According to DFT-PBEsol, the point defect Si_Ge× (next to 2 Ge and 2 Si) in C1 Ge4 Si1 (I-4m2, tetragonal) (30-atom cell) has a N(E) within ~0.4 eV of E_F of 0.118 states/eV per atom. According to r2SCAN+rVV10, the point defect Vac_N× in C1 N1 P2 V4 (P-3m1, trigonal) (32-atom cell) has a N(E) within ~0.4 eV of E_F of 0.502 states/eV per atom. According to mBEEF, Pb4 S5 Sn1 (C2/m, monoclinic) (remark: doubtful: it includes the strain energy of another functional's geometry) has a ΔH_f of -0.5 eV atom⁻¹. According to WC, the point defect V_Pt× (site 2 of 4) in Hf2 Pt9 Sb1 (P4/mmm, tetragonal) (24-atom cell) has a N(E) within ~0.4 eV of E_F of 0.427 states/eV per atom. At the rVV10 level, vanadium replacing Ti in Ge1 Se6 Ti1 (P-1, triclinic) (1 in 4) shows a substitution energy E_sub of 1.4 eV. At the HISS level, the Ir2 Ni8 Zn1(1 0 0) surface (C2/m, monoclinic) (12.2 Å film) (remark: doubtful: it includes the strain energy of another functional's geometry) shows a surface energy per unit area of -0.8 J/m². According to hybrid DFT (HSE06), Cd3 Se4 Zn1 (P-43m, cubic) has a theoretical largest spacing between adjacent energy levels near the Fermi level of 1.669 eV and a theoretical HOMO-LUMO gap of 1.669 eV. At the AK13 level, Sb substituting for S in MgHgS2 (R-3m) (1 in 14) shows a net magnetic moment of the simulation cell (spin only) of 0.996 μB and a maximum site-projected spin moment of 0.337 μB. At the MS-PBEl level, MgPt7Sb2P2 (C2/m) shows a N(E) within ~0.4 eV of E_F of 0.380 states/eV per atom. At the DFT (r2SCAN) level, the O4 Ta1 V1(0 0 1) surface (P2_1/c, monoclinic) (5.0 Å film) shows a net spin moment of 0.3 μ_B/atom. At the DFT (LDA) level, the Cl1 H2 Y1(11-20) surface (P6/mmm, hexagonal) (7.6 Å film) (remark: doubtful: it includes the strain energy of another functional's geometry) shows a surface energy per unit area of 0.7 J/m². At the optPBE-vdW level, the (110) surface of Ti2Ru3Ni2Al3 (P4mm) (8.5 Å film) (remark: doubtful: it includes the strain energy of another functional's geometry) shows a surface energy per unit area of 2.1 J/m².